First-principles data

When Ge2BiSbTe4Se in Cm is calculated with MACE-MPA-0 (machine-learned potential) (remark: doubtful: the cell and its end members may not have kept one structure), the energy of mixing from Ge2BiSbTe5 and Ge2BiSbSe5 in the Cm structure is 0.977 meV/atom.